## AgCuF6 (R-3, #148)
HSE06 results
net spin moment: 0.00 μB per atom

## CdInAlSe3Te (P1, #1), +1.2% uniaxial strain along [100]
r²SCAN results
longest Al bond length in the first coordination shell: 2.631 Å
average strain perpendicular to the loading direction: -0.424 %

## Ba4SnP (P4/mmm, #123)
HSE12+SOC results
computed band gap: 0.00 eV

## C4F12P2 (P-1, #2), at 1.5 GPa
HSE06+D3(BJ) results
computed band gap: 5.05 eV

## ScAuAg2 (I4/mmm)
HSE06 results
ΔHf: -0.38 eV per atom

## Ga4AlBN2As4 (Cm, #8)
TM results
remark: doubtful: it includes the strain energy of another functional's geometry
ΔHf: -0.05 eV per atom

## WMo2 (Fmmm, #69)
vdW-DF2 results
ΔHf: 0.00 eV per atom

## CoSbTe (P213, #198)
PBEsol results
Poisson's ratio (Voigt–Reuss–Hill average): 0.217
polycrystalline longitudinal sound velocity: 4.990 km/s
transverse elastic wave velocity in the polycrystal: 3.000 km/s
elastic-constant Debye temperature TD: 366.4 K